Simulation summary

We ran r2SCAN on Au2ZnSiSe2S2 in C2 and found that its long-wavelength index of refraction (isotropic average) is 2.693. We ran r2SCAN on YIn₂BiSeS₃ in Pm, no. 6 (remark: doubtful) and found that its long-wavelength index of refraction (isotropic average) is 3.131. When CaSbAsO6 in P312 is calculated with PBEsol, the long-wavelength index of refraction (isotropic average) is 1.916 and the signed birefringence (n_ε − n_ω) is -0.207. We ran PBEsol on BeOsGe in I4mm, no. 107 and found that its long-wavelength index of refraction (isotropic average) is 4.248.